Task: estimate the HSE06 result for B1 Ca3 N3 (space group No. 123).
Answer: calculated direct band gap 1.32 eV

Task: estimate the r²SCAN result for a (20-23)-oriented Pt3 Tb1 Zn2 surface (space group No. 194).
Answer: surface energy σ 1.53 J m⁻²

Task: estimate the PBEsol result for the (103) surface of Mg2Ni2H5 (space group P4/mmm) (no spin).
Answer: work function φ 3.66 eV

Task: estimate the r²SCAN result for Cd1 In4 Pt1 Tb1 (space group No. 123).
Answer: E_form -0.56 eV/atom

Task: estimate the r²SCAN result for Rh2 Sn1 (space group No. 62).
Answer: shear modulus 67 GPa and Young's modulus (Y) 181 GPa

Task: estimate the r²SCAN+rVV10 result for a (30-1)-oriented As1 P3 Si2 Zn2 surface (space group No. 5).
Answer: surface energy σ 1.10 J m⁻²

Task: estimate the r²SCAN+U result for Fe2Mo3O12 (space group Pbcn).
Answer: largest atomic magnetic moment 4.03 μB, magnetic polarization J 0.00 T and min(E_non-FM) − E_FM -7 meV per magnetic atom
Experiment gives Fe2Mo3O12 (P21/c) an ordered moment of 4.34 μB (for Fe, neutron diffraction).

Task: estimate the r²SCAN result for NaSi2O4(OH) (space group C2/m).
Answer: density 2.49 g/cm³, E_hull (compound itself excluded from the hull) 16 meV per atom and cohesive energy E_c 5.53 eV/atom

Q: What does DFT (r²SCAN+U) give for O4 Ti1 V2 (space group No. 74) (start: r²SCAN+U)?
A: The E_g (r2SCAN+U starting point of G0W0) is 0.80 eV.

Task: estimate the r²SCAN result for ordered Mn5Ge1.5Si1.5 (space group No. 189).
Answer: B_0 130 GPa

Task: estimate the r²SCAN+U result for Ca5 O12 V3 (space group No. 19) (remark: the magnetic order is undecided).
Answer: magnetization M 0.00 μB/atom

Task: estimate the r²SCAN+rVV10 result for Cd2 In1 Na1 Te4 (space group No. 121).
Answer: B_0 34 GPa

Task: estimate the r²SCAN result for Co2 O3 S2 Sc2 (space group No. 44).
Answer: largest atomic magnetic moment 2.24 μB, magnetic polarization J 0.00 T, absolute value of the spin polarization at E_F 0.00 % and min(E_non-FM) − E_FM -11 meV per magnetic atom

Q: What does r²SCAN give for Be1 Hg1 Te2 (space group No. 122)?
A: The magnetization M is 0.00 μB/atom.

Task: estimate the r²SCAN result for the (201) surface of Cu2Au5 (space group C2/c).
Answer: surface energy σ 0.96 J m⁻²

Task: estimate the r²SCAN result for B2 Co1 Fe1 (space group No. 26).
Answer: V/N 7.8 A^3/atom

Task: estimate the r²SCAN result for In2 Pb1 Y1 (space group No. 123).
Answer: E_form -0.46 eV/atom

Task: estimate the r²SCAN result for Sr2BeN2 (space group C2/m).
Answer: shear modulus 24 GPa and Young's modulus (Y) 64 GPa

Q: What does r²SCAN give for Ca5 N6 Si2 (space group No. 12)?
A: The E_form is -1.35 eV/atom.

Task: estimate the r²SCAN result for dolomite-type SrSn(BO3)2.
Answer: E_form -2.62 eV/atom

Task: estimate the r²SCAN result for Cd2 Sb4 Sr3 (space group No. 12).
Answer: B_0 37 GPa

Task: estimate the the RPA on a reaction (on r²SCAN's orbitals) result for Ba2 Bi2 O5 (space group No. 14).
Answer: RPA-calculated mean Li half-cell voltage on discharge to 1.5 V 1.77 V

Task: estimate the r²SCAN+rVV10 result for Hg5O4Cl2 (space group Ibam).
Answer: B_0 69 GPa

Q: What does r²SCAN+U give for a (0001)-oriented F6 Mn1 Ni1 surface (space group No. 148)?
A: The surface energy σ is 0.61 J m⁻².